Hf3TiN4Br4 (space group Pm)
functional: r2SCAN+D3(BJ)
mean nearest-neighbour (NN) distance of titanium for a coordination number of 4: 2.029 Å
mean nearest-neighbour (NN) distance of hafnium for a coordination number of 4: 2.127 Å